PBEsol gives a (100)-oriented surface of Cs2TlCl5 (space group I4mm, tetragonal) (11.6 Å film) an IP of 7.2 eV.
r2SCAN gives MgScAg10 (space group Imm2, orthorhombic) a near-Fermi-level density of states (DOS, window half-width ≈ 0.4 eV) of 0.390 states/eV per atom and an energy of mixing ΔE_mix (reference states: ScAg5 and MgAg5, both in space group P-62m) of 8.631 meV/atom.
LDA gives a (010)-oriented surface of ZrTiMo2C4 (space group C2/m, monoclinic) (6.2 Å film) (remark: doubtful: it includes the strain energy of another functional's geometry) a surface energy γ of 3.3 J/m^2.
HSE06 gives a (11-20)-oriented surface of ZrNiCuAl (space group P-6m2, hexagonal) (8.3 Å film) a near-Fermi-level density of states (DOS, window half-width ≈ 0.2 eV) of 0.599 states/eV per atom.